DFT results

crystal; space group; case; functional; remark; result
orthorhombic VCd2BiO6; Cmc21, No. 36; -; r2SCAN; -; "ρ_calc 6.87 g/cm^3; energy relative to the most stable decomposition products -5 meV atom⁻¹; E_coh 4.42 eV per atom"
hexagonal Zn2Mg3Ba; P6/mmm, No. 191; -; r2SCAN; -; calculated energy band gap 0.00 eV
Mo2ReAlSi5; Fmm2; -; r2SCAN; -; volume 13.4 Å³ per atom
orthorhombic sodium tetrafluoroaluminate; Cmcm, No. 63; -; r2SCAN, of the electrons alone, at long wavelengths; -; "refraction index 1.351; birefringence 0.005"
LuHO; F-43m; -; DD-r2SCANH with spin-orbit coupling; -; difference between the lowest direct and fundamental band gaps (E_dir − Eg) in DD-r2SCANH 0.55 eV
trigonal Ba3Ge2C6H3; P3m1, No. 156; -; r2SCAN; -; r2SCAN resistivity of a square wire of width 8 nm at 300 K 28.9 micro-ohm cm
rhombohedral Nb3LiP4; R3m, No. 160; -; r2SCAN; -; formation energy -0.85 eV per atom
KCa4(BO3)3; Ama2; -; HSE06; -; calculated direct band gap 6.51 eV
monoclinic HgSb2S4; C2/m, No. 12; -; r2SCAN+D4; -; net magnetization 0.00 μB/atom
rhombohedral ScLiNa2H6; R3, No. 146; -; r2SCAN; -; calculated energy band gap 2.88 eV
rhombohedral B3PS2; R3m, No. 160; -; a calculation of effective masses (r2SCAN on HSE06's structure, without spin-orbit coupling); or more; largest principal value of the conduction-band effective mass tensor 50 mₑ
rhombohedral MnLiF3; R3c, No. 161; -; r2SCAN+U; -; volume 11.0 Å³ per atom
CaWN3; P1; -; r2SCAN; -; r2SCAN electronic dielectric constant 7.71
monoclinic VNbCaO6; Cm, No. 8; -; r2SCAN+rVV10; -; "lowest optical phonon frequency -83 cm^-1; highest phonon frequency at Γ with the non-analytical term correction 952 cm^-1"
Rb2Na3TaO5; C2/c; temperature: 300; Boltzmann equation in PET-MAD, on a structure that the potential relaxed and DFT didn't; -; "directionally averaged lattice contribution to the thermal conductivity at 300 K (MLFF + BTE) 1.29 W/(m·K); maximum directional lattice thermal conductivity κ_lat at T = 300 K (BTE with MLIP force constants) 1.63 W/(m·K); Boltzmann-transport lattice thermal conductivity κl along the poorest-conducting direction at 300 K from a machine-learned force field 1.00 W/(m·K); κph anisotropy ratio (max/min, 300 K, MLFF + BTE) 1.63; average isotopically pure lattice thermal conductivity at 300 K (BTE, machine-learning potential) 1.29 W/(m·K); average phonon broadening relative to mode frequency at 300 K from the BTE with a machine-learning force field 4.1 %"
orthorhombic NbCuO2F2; Cmcm, No. 63; -; r2SCAN; -; "ρ_calc 4.93 g/cm^3; E_coh 5.41 eV per atom"